First-principles data

| Crystal | Space group | Case | Theory | Remark | Result |
|---|---|---|---|---|---|
| Rb2AgHoF6 | P4/mmm, no. 123 | - | mBEEF | doubtful: it includes the strain energy of another functional's geometry | total-energy difference E − E(ordered I4/m) 59.57 meV atom⁻¹ |
| Pt2Si3 | P63/mmc, no. 194 | 4 GPa | hybrid DFT (HSE06) | - | theoretical Eg 0.00 eV |